DFT results

an O vacancy with added N near the interface of amorphous HfO2 on amorphous InGa3Zn2O8, 1.0 Å into the amorphous HfO2 from interface 1
functional: TASK
remark: one site in one model; shallow levels aren't counted; includes a wider rearrangement of the stack
most stable defect charge state with the Fermi energy at the amorphous InGa3Zn2O8 valence-band edge: 4 e
defect charge state with the Fermi level at the conduction band edge of amorphous InGa3Zn2O8: -1 e

an O vacancy with added S near the interface of amorphous Al2O3 on amorphous InGa3Zn2O8, 0.7 Å into the amorphous Al2O3 from interface 1
functional: TASK
remark: one site in one model; shallow levels aren't counted; includes a wider rearrangement of the stack; its depth differs with its charge
most stable defect charge state with the Fermi energy at the amorphous InGa3Zn2O8 valence-band edge: 4 e
defect charge state with the Fermi level at the conduction band edge of amorphous InGa3Zn2O8: 0.00 e